Computed values

According to DFT-PBEsol, the copper cadmium indium selenide CuCd$_2$InSe$_4$ (Cm) ((010) biaxial strain, ε = +2%) has a total energy per atom referenced to zero strain of 5.454 meV atom⁻¹ and a mean biaxial stress (tension positive) of 1.684 GPa.